Computed values

We ran DFT (r2SCAN) on the (11-20) surface of RbK2I3 (P-3m1) (12.6 Å film) and found that its ionization potential (IP) is 5.51 eV.

We ran DFT (r2SCAN) on a (010) slab of As1 In3 S3 (Cm) (4.0 Å film) (remark: doubtful) and found that its ionization potential (IP) is 6.00 eV.

We ran hybrid DFT (HSE06) on the (001) surface of RbAuBr4 (P21/c) (13.1 Å film) and found that its ionization potential (IP) is 7.49 eV.

We ran HISS on the (010) surface of In3Ga2P4Sb (Cm) (4.1 Å film) and found that its ionization potential (IP) is 6.01 eV.

We ran DFT (r2SCAN) on a (010) slab of Bi1 Cd1 Cl1 S2 (C2/m) (7.9 Å film) and found that its ionization potential (IP) is 6.39 eV.

When a (100) slab of Ag1 Li1 Mo1 O4 (I-4) (5.0 Å film) is calculated with r2SCAN+rVV10, the ionization potential (IP) is 6.97 eV.

When a slab cut parallel to the (11-20) plane of Bi1 Fr1 Zn1 (about 9 Å thick, with P for the outermost Bi) is calculated with hybrid DFT (HSE06), the ionization potential (IP) is 3.53 eV.

We ran DFT (r2SCAN) on the (11-20) surface of CdGa4Sb4S (R3m) (8.6 Å film) and found that its ionization potential (IP) is 4.98 eV.

When a (100) slab of Al3 As2 P1 (I-4m2) (6.0 Å film) is calculated with DFT (r2SCAN), the ionization potential (IP) is 5.66 eV.

When a neutral F vacancy in a sheet of ZrP2O6F2 (33-atom cell) is calculated with DFT (PBEsol) (remark: doubtful), the ionization potential (IP) is 6.35 eV.

When a sheet of MgSn4ZnO6 (Cm) (1 layer) is calculated with rVV10 (remark: doubtful), the ionization potential (IP) is 5.14 eV.

When a (010) slab of α-Cu2V2O7 (10.2 Å film) is calculated with HISS (remark: not the ground state), the ionization potential (IP) is 8.51 eV.